Compound, Space group, Functional, net spin moment [μ_B/atom]
rhombohedral Pd4Mg4LiGeSb3, R3m, r²SCAN+rVV10, 0.0